Calculated properties

Calculations on interstitial H in amorphous InGaZnO4 of low density (5.24 g/cm³) (mean over samples, Fermi level at the conduction band minimum, against ½H2) with HSE06 (remark: a learned potential made the glass; the activation energy is too high, to judge by measurements) yield a combined formation (lowest) and long-range migration energy, E$_{f}$ + E$_{b}$, in the +1 charge state of 0.39 eV.